{"formula": "Ca15O16Pd", "sg": "P4_2/mmc", "xc": "r2SCAN0", "computed energy band gap [eV]": 4.04}
{"formula": "S7Se48", "sg": "C2", "xc": "hybrid DFT (HSE06)", "computed energy band gap [eV]": 2.60}
{"formula": "Be4KP3", "sg": "P4/mmm", "xc": "hybrid DFT (HSE06)", "computed energy band gap [eV]": 1.34}
{"formula": "Zr7W16SbO64", "sg": "R3", "xc": "DFT (r2SCAN)", "computed energy band gap [eV]": 2.48}
{"formula": "AlPSeZn", "sg": "R3m", "xc": "hybrid DFT (HSE06)", "computed energy band gap [eV]": 2.55}
{"formula": "NZn2Zr4", "sg": "Fd-3m", "xc": "hybrid DFT (HSE06)", "computed energy band gap [eV]": 0.00}
{"formula": "CsCu3Ge4Si3S12", "sg": "P-43n", "xc": "DD-r2SCANH with spin-orbit coupling", "computed energy band gap [eV]": 3.35}
{"formula": "paracelsian-type Ga2O8Si2Sr", "xc": "hybrid DFT (HSE06)", "computed energy band gap [eV]": 5.97}
{"formula": "monoclinic As2Se3", "sg": "P21/c", "lab value": "band gap = 2.1 eV (crystalline)", "xc": "hybrid DFT (HSE06)", "computed energy band gap [eV]": 2.07}
{"formula": "CuKTe", "sg": "P6_3/mmc", "xc": "an optimally tuned hybrid with spin-orbit coupling", "computed energy band gap [eV]": 2.25}
{"formula": "In2Te5Zn2", "sg": "C2", "xc": "HSE06 with spin-orbit coupling", "computed energy band gap [eV]": 1.43}
{"formula": "Ga23Ge2As23", "sg": "P3m1", "xc": "hybrid DFT (HSE06)", "computed energy band gap [eV]": 0.18}
{"formula": "MgNb2O12Ta2Zn", "sg": "Cm", "xc": "DFT (r2SCAN)", "computed energy band gap [eV]": 3.07}
{"formula": "beta-F2Kr", "sg": "P4_2/mnm", "xc": "hybrid DFT (HSE06)", "computed energy band gap [eV]": 4.77}
{"formula": "F2Sc", "sg": "P2_1/c", "xc": "hybrid DFT (HSE06)", "computed energy band gap [eV]": 1.57}
{"formula": "Cl2F3HOSn2", "sg": "C2/m", "xc": "r2SCAN+rVV10", "computed energy band gap [eV]": 3.62}